Relaxed structures from a DFT study of these cases:
- tetrakis(dimethylamido)hafnium adsorbed on bare TiC(100)
- the reaction Hf(NMe2)4 → Hf(NMe2)3* + NMe2* (Hf(NMe2)4 = tetrakis(dimethylamido)hafnium) on bare TiC(100)
- the reaction Hf(NMe2)4 → C8H23HfN4* + H* (by C-H scission; Hf(NMe2)4 = tetrakis(dimethylamido)hafnium) on bare TiC(100)

They can include metastable forms and reference structures, such as a clean host or a free molecule. Learned potentials proposed many of the starting structures, and made any amorphous part.

A slab (C60H24HfN4Ti52), relaxed in r2SCAN+rVV10 with the first 52 atoms held:
141
Lattice="11.0156 0 0 0 11.0156 0 0 0 30" pbc="T T F"
C 0 0 6
Ti 2.118 0.424 6
C 4.237 0.847 6
Ti 6.355 1.271 6
C 8.474 1.695 6
Ti 10.592 2.118 6
C 1.695 2.542 6
Ti 3.813 2.966 6
C 5.932 3.389 6
Ti 8.05 3.813 6
C 10.168 4.237 6
Ti 1.271 4.66 6
C 3.389 5.084 6
Ti 5.508 5.508 6
C 7.626 5.932 6
Ti 9.745 6.355 6
C 0.847 6.779 6
Ti 2.966 7.203 6
C 5.084 7.626 6
Ti 7.203 8.05 6
C 9.321 8.474 6
Ti 0.424 8.897 6
C 2.542 9.321 6
Ti 4.66 9.745 6
C 6.779 10.168 6
Ti 8.897 10.592 6
Ti 0 0 8.16
C 2.118 0.424 8.16
Ti 4.237 0.847 8.16
C 6.355 1.271 8.16
Ti 8.474 1.695 8.16
C 10.592 2.118 8.16
Ti 1.695 2.542 8.16
C 3.813 2.966 8.16
Ti 5.932 3.389 8.16
C 8.05 3.813 8.16
Ti 10.168 4.237 8.16
C 1.271 4.66 8.16
Ti 3.389 5.084 8.16
C 5.508 5.508 8.16
Ti 7.626 5.932 8.16
C 9.745 6.355 8.16
Ti 0.847 6.779 8.16
C 2.966 7.203 8.16
Ti 5.084 7.626 8.16
C 7.203 8.05 8.16
Ti 9.321 8.474 8.16
C 0.424 8.897 8.16
Ti 2.542 9.321 8.16
C 4.66 9.745 8.16
Ti 6.779 10.168 8.16
C 8.897 10.592 8.16
Ti 2.139 0.428 10.308
C 4.237 0.855 10.331
Ti 6.334 1.274 10.318
C 8.478 1.693 10.313
Ti 10.589 2.116 10.282
C 1.708 2.544 10.328
Ti 3.827 2.968 10.331
C 5.924 3.388 10.332
Ti 8.053 3.814 10.29
C 10.168 4.236 10.303
Ti 1.292 4.662 10.305
C 3.395 5.077 10.33
Ti 5.49 5.498 10.317
C 7.627 5.936 10.312
Ti 9.743 6.358 10.287
C 0.85 6.779 10.315
Ti 2.97 7.187 10.305
C 5.079 7.623 10.32
Ti 7.2 8.05 10.292
C 9.32 8.475 10.316
Ti 0.423 8.897 10.29
C 2.545 9.321 10.316
Ti 4.655 9.758 10.307
C 6.773 10.169 10.321
Ti 8.897 10.592 10.291
C 11.012 11.014 10.309
Ti 8.487 1.687 12.382
Ti 1.667 2.537 12.38
Ti 6.01 3.405 12.445
Ti 10.174 4.241 12.368
Ti 7.636 5.945 12.38
Ti 0.837 6.783 12.382
Ti 5.082 7.633 12.389
Ti 9.32 8.477 12.394
Ti 2.534 9.309 12.383
Ti 6.78 10.164 12.389
Ti 0.003 11.012 12.38
C 2.089 0.415 12.465
C 6.374 1.257 12.51
C 10.598 2.119 12.502
C 8.075 3.818 12.454
C 1.246 4.658 12.462
C 5.52 5.526 12.512
C 9.745 6.357 12.499
C 2.952 7.214 12.509
C 7.202 8.051 12.501
C 0.419 8.897 12.494
C 4.655 9.729 12.512
C 8.896 10.588 12.5
Ti 4.226 0.837 12.574
Ti 3.378 5.089 12.572
C 3.822 2.968 12.663
N 3.992 0.916 14.837
N 3.192 4.933 14.836
H 8.351 2.716 14.877
N 6.389 3.479 14.93
H 7.931 4.912 14.889
H 7.088 1.479 14.993
Hf 4.358 3.077 15.018
H 6.301 5.596 14.978
H 5.912 0.05 15.083
H 1.918 1.354 15.064
H 1.421 3.769 15.061
H 1.151 5.496 15.054
H 4.662 6.442 15.082
H 2.295 10.663 15.053
C 7.376 2.471 15.327
C 6.93 4.783 15.327
C 2.669 0.624 15.393
C 1.854 4.721 15.391
C 4.925 0.029 15.543
C 3.733 6.103 15.539
H 3.026 6.939 15.471
H 4.573 10.007 15.482
H 7.52 2.456 16.415
H 7.042 4.857 16.416
H 2.704 0.619 16.487
H 1.884 4.738 16.486
H 5.017 0.306 16.604
H 3.916 5.884 16.602
N 4.094 3.026 17.09
H 2.016 2.627 17.216
H 6.124 3.417 17.531
C 2.883 2.794 17.855
C 5.178 3.231 18.033
H 2.985 1.915 18.511
H 2.652 3.65 18.51
H 5.316 2.354 18.686
H 4.98 4.089 18.695

A slab (C60H24HfN4Ti52), relaxed in r2SCAN+rVV10 with the first 52 atoms held:
141
Lattice="11.0156 0 0 0 11.0156 0 0 0 30" pbc="T T F"
C 0 0 6
Ti 2.118 0.424 6
C 4.237 0.847 6
Ti 6.355 1.271 6
C 8.474 1.695 6
Ti 10.592 2.118 6
C 1.695 2.542 6
Ti 3.813 2.966 6
C 5.932 3.389 6
Ti 8.05 3.813 6
C 10.168 4.237 6
Ti 1.271 4.66 6
C 3.389 5.084 6
Ti 5.508 5.508 6
C 7.626 5.932 6
Ti 9.745 6.355 6
C 0.847 6.779 6
Ti 2.966 7.203 6
C 5.084 7.626 6
Ti 7.203 8.05 6
C 9.321 8.474 6
Ti 0.424 8.897 6
C 2.542 9.321 6
Ti 4.66 9.745 6
C 6.779 10.168 6
Ti 8.897 10.592 6
Ti 0 0 8.16
C 2.118 0.424 8.16
Ti 4.237 0.847 8.16
C 6.355 1.271 8.16
Ti 8.474 1.695 8.16
C 10.592 2.118 8.16
Ti 1.695 2.542 8.16
C 3.813 2.966 8.16
Ti 5.932 3.389 8.16
C 8.05 3.813 8.16
Ti 10.168 4.237 8.16
C 1.271 4.66 8.16
Ti 3.389 5.084 8.16
C 5.508 5.508 8.16
Ti 7.626 5.932 8.16
C 9.745 6.355 8.16
Ti 0.847 6.779 8.16
C 2.966 7.203 8.16
Ti 5.084 7.626 8.16
C 7.203 8.05 8.16
Ti 9.321 8.474 8.16
C 0.424 8.897 8.16
Ti 2.542 9.321 8.16
C 4.66 9.745 8.16
Ti 6.779 10.168 8.16
C 8.897 10.592 8.16
Ti 2.119 0.423 10.292
C 4.235 0.85 10.311
Ti 6.353 1.277 10.284
C 8.474 1.698 10.309
Ti 10.594 2.118 10.29
C 1.695 2.542 10.316
Ti 3.811 2.966 10.291
C 5.931 3.386 10.308
Ti 8.053 3.807 10.283
C 10.171 4.234 10.31
Ti 1.27 4.662 10.293
C 3.391 5.087 10.321
Ti 5.504 5.529 10.311
C 7.623 5.944 10.33
Ti 9.742 6.376 10.311
C 0.844 6.781 10.319
Ti 2.98 7.207 10.311
C 5.091 7.628 10.325
Ti 7.202 8.05 10.316
C 9.313 8.472 10.326
Ti 0.41 8.893 10.311
C 2.546 9.319 10.32
Ti 4.664 9.724 10.312
C 6.782 10.155 10.331
Ti 8.9 10.571 10.311
C 11.014 11.012 10.32
Ti 0.005 0.008 12.394
Ti 4.234 0.85 12.382
Ti 8.477 1.699 12.376
Ti 1.695 2.542 12.395
Ti 5.929 3.385 12.376
Ti 10.171 4.234 12.382
Ti 3.383 5.075 12.395
Ti 7.636 5.888 12.382
Ti 0.859 6.775 12.395
Ti 2.531 9.326 12.394
Ti 6.77 10.21 12.386
C 2.118 0.428 12.498
C 6.354 1.278 12.48
C 10.594 2.118 12.498
C 3.812 2.967 12.499
C 8.052 3.809 12.481
C 1.271 4.657 12.498
C 5.515 5.483 12.489
C 9.745 6.325 12.486
C 2.944 7.197 12.491
C 0.443 8.905 12.492
C 4.658 9.776 12.488
C 8.893 10.617 12.489
Ti 5.062 7.621 12.591
Ti 9.343 8.477 12.587
C 7.201 8.051 12.705
H 7.216 0.058 14.735
N 4.945 7.6 14.787
N 9.452 8.466 14.803
H 6.94 4.672 14.882
H 0.376 7.607 14.904
H 4.997 5.487 14.979
Hf 7.208 7.999 15.009
H 3.038 8.508 14.981
H 9.322 10.575 15.016
H 3.378 6.206 15.092
H 10.049 6.444 15.063
H 4.409 9.639 15.051
H 10.968 9.92 15.098
C 10.377 7.449 15.317
C 4.077 8.646 15.339
C 4.443 6.343 15.353
C 9.914 9.737 15.374
H 5.837 0.406 15.779
C 6.846 10.978 15.764
H 8.343 4.363 15.898
C 7.372 4.881 15.863
N 7.526 6.299 16.072
N 6.844 9.608 16.206
H 7.498 0.599 16.384
H 10.48 7.528 16.408
H 4.036 8.585 16.435
H 4.51 6.351 16.451
H 9.865 9.717 16.473
H 6.723 4.425 16.627
C 8.114 6.557 17.376
H 9.055 6.006 17.506
H 8.345 7.62 17.511
C 6.387 9.505 17.576
H 5.431 10.031 17.714
H 6.227 8.464 17.866
H 7.436 6.257 18.189
H 7.108 9.947 18.282

A slab (C60H24HfN4Ti52), relaxed in r2SCAN+rVV10 with the first 52 atoms held:
141
Lattice="11.0156 0 0 0 11.0156 0 0 0 30" pbc="T T F"
C 0 0 6
Ti 2.118 0.424 6
C 4.237 0.847 6
Ti 6.355 1.271 6
C 8.474 1.695 6
Ti 10.592 2.118 6
C 1.695 2.542 6
Ti 3.813 2.966 6
C 5.932 3.389 6
Ti 8.05 3.813 6
C 10.168 4.237 6
Ti 1.271 4.66 6
C 3.389 5.084 6
Ti 5.508 5.508 6
C 7.626 5.932 6
Ti 9.745 6.355 6
C 0.847 6.779 6
Ti 2.966 7.203 6
C 5.084 7.626 6
Ti 7.203 8.05 6
C 9.321 8.474 6
Ti 0.424 8.897 6
C 2.542 9.321 6
Ti 4.66 9.745 6
C 6.779 10.168 6
Ti 8.897 10.592 6
Ti 0 0 8.16
C 2.118 0.424 8.16
Ti 4.237 0.847 8.16
C 6.355 1.271 8.16
Ti 8.474 1.695 8.16
C 10.592 2.118 8.16
Ti 1.695 2.542 8.16
C 3.813 2.966 8.16
Ti 5.932 3.389 8.16
C 8.05 3.813 8.16
Ti 10.168 4.237 8.16
C 1.271 4.66 8.16
Ti 3.389 5.084 8.16
C 5.508 5.508 8.16
Ti 7.626 5.932 8.16
C 9.745 6.355 8.16
Ti 0.847 6.779 8.16
C 2.966 7.203 8.16
Ti 5.084 7.626 8.16
C 7.203 8.05 8.16
Ti 9.321 8.474 8.16
C 0.424 8.897 8.16
Ti 2.542 9.321 8.16
C 4.66 9.745 8.16
Ti 6.779 10.168 8.16
C 8.897 10.592 8.16
Ti 2.103 0.42 10.305
C 4.237 0.845 10.317
Ti 6.359 1.251 10.306
C 8.475 1.682 10.327
Ti 10.594 2.097 10.306
C 1.696 2.539 10.315
Ti 3.813 2.966 10.289
C 5.931 3.393 10.309
Ti 8.047 3.815 10.282
C 10.169 4.237 10.303
Ti 1.275 4.662 10.286
C 3.391 5.085 10.315
Ti 5.508 5.508 10.291
C 7.624 5.927 10.313
Ti 9.747 6.352 10.29
C 0.852 6.778 10.312
Ti 2.966 7.206 10.291
C 5.085 7.632 10.321
Ti 7.206 8.07 10.317
C 9.319 8.481 10.332
Ti 0.414 8.916 10.318
C 2.538 9.326 10.32
Ti 4.673 9.75 10.307
C 6.785 10.168 10.329
Ti 8.899 10.578 10.332
C 11.007 11.011 10.331
Ti 4.225 0.856 12.385
Ti 8.466 1.722 12.38
Ti 1.699 2.552 12.381
Ti 5.928 3.387 12.38
Ti 10.175 4.231 12.368
Ti 3.393 5.085 12.394
Ti 7.619 5.917 12.381
Ti 0.861 6.77 12.38
Ti 5.08 7.625 12.389
Ti 9.335 8.395 12.444
Ti 2.547 9.323 12.389
C 2.128 0.437 12.513
C 6.35 1.301 12.466
C 10.594 2.145 12.462
C 3.814 2.971 12.495
C 8.052 3.807 12.5
C 1.275 4.66 12.499
C 5.505 5.509 12.5
C 9.752 6.33 12.456
C 2.967 7.203 12.5
C 7.19 8.03 12.507
C 0.443 8.888 12.511
C 4.644 9.75 12.51
Ti 0.001 0.012 12.576
Ti 6.765 10.178 12.566
C 8.893 10.58 12.659
N 10.796 0.217 14.842
H 0.012 6.675 14.823
N 6.796 10.386 14.837
H 7.519 7.052 14.855
N 9.404 8.018 14.927
H 5.254 0.816 15.046
H 9.349 1.771 15.046
H 10.999 2.333 15.009
H 8.914 5.972 14.994
Hf 8.96 10.043 15.014
H 6.877 1.486 15.06
H 0.475 8.365 15.081
H 6.237 8.354 15.072
H 1.456 9.974 15.148
C 8.497 6.934 15.319
C 10.752 7.613 15.336
C 6.285 0.628 15.386
C 10.371 1.512 15.374
H 4.958 9.511 15.394
H 1.732 0.646 15.526
C 6.033 9.327 15.514
C 0.988 10.857 15.583
H 8.364 6.892 16.408
H 10.802 7.404 16.412
H 6.267 0.591 16.481
H 10.386 1.505 16.469
H 6.266 9.29 16.589
H 0.764 10.66 16.642
N 8.874 10.281 17.088
H 8.253 1.288 17.198
H 9.457 8.302 17.539
C 8.499 0.446 17.843
C 9.18 9.228 18.037
H 7.624 0.252 18.484
H 9.313 0.769 18.513
H 8.317 9.009 18.687
H 10.012 9.509 18.702

A slab (C60H24HfN4Ti52), relaxed in r2SCAN+rVV10 with the first 52 atoms held:
141
Lattice="11.0156 0 0 0 11.0156 0 0 0 30" pbc="T T F"
C 0 0 6
Ti 2.118 0.424 6
C 4.237 0.847 6
Ti 6.355 1.271 6
C 8.474 1.695 6
Ti 10.592 2.118 6
C 1.695 2.542 6
Ti 3.813 2.966 6
C 5.932 3.389 6
Ti 8.05 3.813 6
C 10.168 4.237 6
Ti 1.271 4.66 6
C 3.389 5.084 6
Ti 5.508 5.508 6
C 7.626 5.932 6
Ti 9.745 6.355 6
C 0.847 6.779 6
Ti 2.966 7.203 6
C 5.084 7.626 6
Ti 7.203 8.05 6
C 9.321 8.474 6
Ti 0.424 8.897 6
C 2.542 9.321 6
Ti 4.66 9.745 6
C 6.779 10.168 6
Ti 8.897 10.592 6
Ti 0 0 8.16
C 2.118 0.424 8.16
Ti 4.237 0.847 8.16
C 6.355 1.271 8.16
Ti 8.474 1.695 8.16
C 10.592 2.118 8.16
Ti 1.695 2.542 8.16
C 3.813 2.966 8.16
Ti 5.932 3.389 8.16
C 8.05 3.813 8.16
Ti 10.168 4.237 8.16
C 1.271 4.66 8.16
Ti 3.389 5.084 8.16
C 5.508 5.508 8.16
Ti 7.626 5.932 8.16
C 9.745 6.355 8.16
Ti 0.847 6.779 8.16
C 2.966 7.203 8.16
Ti 5.084 7.626 8.16
C 7.203 8.05 8.16
Ti 9.321 8.474 8.16
C 0.424 8.897 8.16
Ti 2.542 9.321 8.16
C 4.66 9.745 8.16
Ti 6.779 10.168 8.16
C 8.897 10.592 8.16
Ti 2.125 0.43 10.282
C 4.238 0.848 10.316
Ti 6.355 1.271 10.288
C 8.47 1.69 10.317
Ti 10.588 2.127 10.289
C 1.698 2.542 10.315
Ti 3.817 2.965 10.286
C 5.932 3.391 10.317
Ti 8.056 3.828 10.317
C 10.164 4.241 10.336
Ti 1.261 4.657 10.304
C 3.389 5.085 10.316
Ti 5.515 5.507 10.297
C 7.635 5.929 10.342
Ti 9.736 6.336 10.315
Ti 2.965 7.196 10.289
C 5.082 7.622 10.317
Ti 7.2 8.033 10.302
C 9.323 8.461 10.345
Ti 0.425 8.897 10.301
C 2.543 9.319 10.321
Ti 4.668 9.748 10.283
C 6.776 10.17 10.314
Ti 8.887 10.596 10.284
C 11.014 11.014 10.314
C 0.838 6.777 10.355
Ti 11.009 0.04 12.355
Ti 4.243 0.85 12.392
Ti 8.457 1.68 12.381
Ti 1.714 2.529 12.378
Ti 5.926 3.381 12.381
Ti 3.4 5.071 12.376
Ti 0.869 6.739 12.43
Ti 5.075 7.629 12.378
Ti 9.266 8.489 12.384
Ti 2.588 9.336 12.363
Ti 6.769 10.168 12.384
C 2.127 0.427 12.502
C 6.349 1.269 12.503
C 10.6 2.089 12.462
C 3.815 2.963 12.5
C 8.026 3.787 12.512
Ti 10.181 4.158 12.48
C 1.296 4.648 12.507
C 5.494 5.508 12.495
Ti 7.582 5.925 12.515
C 2.973 7.203 12.52
C 7.183 8.071 12.482
C 0.418 8.899 12.503
C 4.659 9.745 12.494
C 8.889 10.582 12.511
C 9.734 6.33 12.724
H 0.715 9.316 13.5
N 10.198 3.844 14.835
H 9.637 1.817 14.886
H 8.279 2.955 14.922
H 1.881 6.203 14.928
H 0.853 2.571 15.045
Hf 9.617 5.842 14.996
N 7.522 6.056 14.976
H 10.072 9.151 14.973
H 6.674 4.124 15.135
H 1.238 4.287 15.108
H 5.512 5.443 15.094
H 6.288 7.78 15.145
C 1.513 7.199 15.151
N 0.244 7.417 15.215
H 7.993 8.117 15.204
C 9.293 2.784 15.284
C 0.497 3.549 15.41
H 2.243 7.976 15.376
C 6.494 5.144 15.477
C 7.242 7.385 15.523
C 10.81 8.73 15.663
H 0.626 9.437 15.752
H 9.28 2.706 16.379
H 0.445 3.507 16.506
H 6.451 5.148 16.574
H 7.21 7.361 16.621
H 10.329 8.608 16.636
H 8.292 4.584 17.139
N 9.924 5.933 17.085
H 0.641 7.041 17.577
C 8.973 5.107 17.811
C 10.862 6.463 18.046
H 9.484 4.338 18.412
H 8.354 5.698 18.507
H 0.331 5.654 18.616
H 10.368 7.109 18.791

A slab (C60H24HfN4Ti52), relaxed in r2SCAN+rVV10 with the first 52 atoms held:
141
Lattice="11.0156 0 0 0 11.0156 0 0 0 30" pbc="T T F"
C 0 0 6
Ti 2.118 0.424 6
C 4.237 0.847 6
Ti 6.355 1.271 6
C 8.474 1.695 6
Ti 10.592 2.118 6
C 1.695 2.542 6
Ti 3.813 2.966 6
C 5.932 3.389 6
Ti 8.05 3.813 6
C 10.168 4.237 6
Ti 1.271 4.66 6
C 3.389 5.084 6
Ti 5.508 5.508 6
C 7.626 5.932 6
Ti 9.745 6.355 6
C 0.847 6.779 6
Ti 2.966 7.203 6
C 5.084 7.626 6
Ti 7.203 8.05 6
C 9.321 8.474 6
Ti 0.424 8.897 6
C 2.542 9.321 6
Ti 4.66 9.745 6
C 6.779 10.168 6
Ti 8.897 10.592 6
Ti 0 0 8.16
C 2.118 0.424 8.16
Ti 4.237 0.847 8.16
C 6.355 1.271 8.16
Ti 8.474 1.695 8.16
C 10.592 2.118 8.16
Ti 1.695 2.542 8.16
C 3.813 2.966 8.16
Ti 5.932 3.389 8.16
C 8.05 3.813 8.16
Ti 10.168 4.237 8.16
C 1.271 4.66 8.16
Ti 3.389 5.084 8.16
C 5.508 5.508 8.16
Ti 7.626 5.932 8.16
C 9.745 6.355 8.16
Ti 0.847 6.779 8.16
C 2.966 7.203 8.16
Ti 5.084 7.626 8.16
C 7.203 8.05 8.16
Ti 9.321 8.474 8.16
C 0.424 8.897 8.16
Ti 2.542 9.321 8.16
C 4.66 9.745 8.16
Ti 6.779 10.168 8.16
C 8.897 10.592 8.16
Ti 2.118 0.414 10.279
C 4.238 0.84 10.311
Ti 6.356 1.266 10.288
C 8.472 1.693 10.314
Ti 10.591 2.119 10.294
C 1.692 2.549 10.322
Ti 3.821 2.971 10.312
C 5.934 3.398 10.34
Ti 8.031 3.821 10.31
C 10.182 4.242 10.34
Ti 1.288 4.663 10.286
Ti 5.521 5.501 10.299
C 7.614 5.929 10.337
Ti 9.742 6.357 10.298
C 0.847 6.771 10.325
Ti 2.969 7.196 10.306
C 5.087 7.615 10.33
Ti 7.202 8.042 10.301
C 9.32 8.478 10.313
Ti 0.419 8.91 10.281
C 2.541 9.325 10.311
Ti 4.66 9.749 10.281
C 6.777 10.17 10.309
Ti 8.896 10.594 10.284
C 11.014 11.013 10.315
C 3.389 5.08 10.35
Ti 11.006 -0.001 12.39
Ti 4.234 0.827 12.374
Ti 8.478 1.68 12.376
Ti 1.695 2.468 12.367
Ti 10.121 4.222 12.388
Ti 0.822 6.85 12.372
Ti 5.073 7.663 12.385
Ti 9.319 8.498 12.378
Ti 2.543 9.323 12.376
Ti 6.778 10.166 12.377
C 2.11 0.42 12.501
C 6.348 1.254 12.488
C 10.58 2.107 12.499
C 3.805 2.925 12.487
Ti 5.938 3.305 12.453
C 8.074 3.798 12.514
Ti 3.399 5.072 12.468
Ti 7.686 5.971 12.476
C 9.745 6.378 12.495
C 2.969 7.235 12.471
C 7.202 8.082 12.481
C 0.42 8.906 12.502
C 4.658 9.741 12.499
C 8.894 10.594 12.502
C 5.492 5.508 12.705
C 1.263 4.68 12.762
N 1.899 4.775 14.117
H 1.731 6.879 14.424
H 2.178 2.698 14.541
Hf 5.866 5.243 14.826
H 8.024 2.425 14.919
C 1.662 3.581 14.946
N 7.76 6.077 14.911
H 0.59 3.378 15.038
H 8.725 4.201 15.025
C 1.542 5.937 14.953
H 4.809 8.093 14.989
N 6.07 3.202 15.063
H 8.943 7.811 15.141
H 7.203 8.106 15.115
H 6.77 1.223 15.221
H 4.361 1.94 15.172
H 9.776 5.604 15.161
H 0.51 5.879 15.305
C 8.801 5.2 15.446
C 7.092 2.242 15.456
H 4.058 3.623 15.538
C 7.966 7.414 15.463
C 4.798 2.82 15.664
H 2.218 5.959 15.808
H 2.077 3.735 15.945
C 4.478 7.741 15.975
H 3.4 7.954 16.028
N 4.776 6.339 16.175
H 7.297 2.306 16.535
H 8.762 5.139 16.545
H 7.965 7.387 16.562
H 4.898 2.612 16.739
H 4.981 8.37 16.725
C 4.399 5.899 17.5
H 4.667 4.851 17.66
H 3.316 5.995 17.684
H 4.904 6.491 18.278

A slab (C60H24HfN4Ti52), relaxed in r2SCAN+rVV10 with the first 52 atoms held:
141
Lattice="11.0156 0 0 0 11.0156 0 0 0 30" pbc="T T F"
C 0 0 6
Ti 2.118 0.424 6
C 4.237 0.847 6
Ti 6.355 1.271 6
C 8.474 1.695 6
Ti 10.592 2.118 6
C 1.695 2.542 6
Ti 3.813 2.966 6
C 5.932 3.389 6
Ti 8.05 3.813 6
C 10.168 4.237 6
Ti 1.271 4.66 6
C 3.389 5.084 6
Ti 5.508 5.508 6
C 7.626 5.932 6
Ti 9.745 6.355 6
C 0.847 6.779 6
Ti 2.966 7.203 6
C 5.084 7.626 6
Ti 7.203 8.05 6
C 9.321 8.474 6
Ti 0.424 8.897 6
C 2.542 9.321 6
Ti 4.66 9.745 6
C 6.779 10.168 6
Ti 8.897 10.592 6
Ti 0 0 8.16
C 2.118 0.424 8.16
Ti 4.237 0.847 8.16
C 6.355 1.271 8.16
Ti 8.474 1.695 8.16
C 10.592 2.118 8.16
Ti 1.695 2.542 8.16
C 3.813 2.966 8.16
Ti 5.932 3.389 8.16
C 8.05 3.813 8.16
Ti 10.168 4.237 8.16
C 1.271 4.66 8.16
Ti 3.389 5.084 8.16
C 5.508 5.508 8.16
Ti 7.626 5.932 8.16
C 9.745 6.355 8.16
Ti 0.847 6.779 8.16
C 2.966 7.203 8.16
Ti 5.084 7.626 8.16
C 7.203 8.05 8.16
Ti 9.321 8.474 8.16
C 0.424 8.897 8.16
Ti 2.542 9.321 8.16
C 4.66 9.745 8.16
Ti 6.779 10.168 8.16
C 8.897 10.592 8.16
Ti 2.132 0.408 10.315
C 4.246 0.833 10.346
Ti 6.344 1.248 10.334
C 8.481 1.694 10.316
Ti 10.601 2.118 10.282
C 1.699 2.542 10.313
Ti 3.813 2.953 10.297
C 5.93 3.389 10.312
Ti 8.058 3.82 10.28
C 10.17 4.239 10.311
Ti 1.273 4.661 10.288
C 3.386 5.082 10.311
Ti 5.503 5.522 10.29
C 7.629 5.935 10.309
Ti 9.745 6.358 10.287
C 0.846 6.78 10.314
Ti 2.967 7.216 10.308
C 5.081 7.624 10.322
Ti 7.189 8.064 10.314
C 9.315 8.48 10.314
Ti 0.432 8.901 10.301
C 2.54 9.319 10.323
C 6.766 10.172 10.35
Ti 8.886 10.586 10.299
C 0 11.014 10.314
Ti 4.654 9.741 10.362
Ti 11.002 0.006 12.385
Ti 8.524 1.715 12.361
Ti 1.692 2.547 12.384
Ti 5.932 3.437 12.355
Ti 10.173 4.243 12.387
Ti 3.378 5.071 12.377
Ti 7.641 5.93 12.378
Ti 0.836 6.771 12.385
Ti 9.323 8.474 12.384
C 2.106 0.448 12.475
C 6.388 1.307 12.452
C 10.596 2.123 12.486
C 3.803 2.973 12.509
C 8.063 3.826 12.487
C 1.265 4.66 12.494
C 5.516 5.48 12.453
C 9.745 6.357 12.495
C 2.943 7.175 12.506
Ti 5.083 7.57 12.471
C 7.222 8.052 12.485
C 0.394 8.893 12.483
Ti 2.493 9.308 12.519
C 8.904 10.595 12.523
Ti 4.189 0.847 12.553
C 4.619 9.662 12.573
Ti 6.787 10.14 12.572
H 6.686 1.595 13.488
C 5.045 0.622 14.725
N 6.161 10.663 14.707
H 7.067 6.249 14.768
N 2.347 9.493 14.814
H 5.384 1.657 14.855
H 3.502 6.089 14.858
N 5.234 7.316 14.865
H 0.549 10.619 14.887
H 2.039 0.563 15.018
Hf 4.505 9.321 14.996
H 5.024 5.229 15.092
H 2.214 7.393 15.092
H 7.242 7.985 15.076
H 0.679 8.245 15.168
C 4.48 6.149 15.338
C 6.621 7.117 15.29
C 1.578 10.636 15.299
C 1.742 8.309 15.441
H 7.722 0.831 15.509
H 4.443 0.493 15.659
H 7.917 10.106 15.734
C 7.179 10.912 15.723
H 4.325 6.176 16.425
H 6.687 6.878 16.358
H 1.464 10.589 16.39
H 1.821 8.355 16.536
H 6.736 11.001 16.724
N 4.455 9.392 17.088
H 3.367 0.194 17.234
H 5.46 7.591 17.537
C 3.856 10.466 17.862
C 5.042 8.463 18.031
H 4.611 10.993 18.468
H 5.848 8.933 18.619
H 3.1 10.08 18.564
H 4.294 8.104 18.756
